diiron trioxide [R-3c], Sb dopant on a Fe site, site fraction 1/16 / r²SCAN+rVV10 / density of states within about 0.4 eV of the Fermi energy: 0.321 states/eV per atom / spin polarisation of the electronic states near the Fermi level: -96.48 % / net magnetic moment of the simulation cell (spin only): 73 μB / maximum local spin moment: 4.036 μB
Co1 Ni6 Ru1 Si8 [Pm] / rev-vdW-DF2 / density of states within about 0.4 eV of the Fermi energy: 0.303 states/eV per atom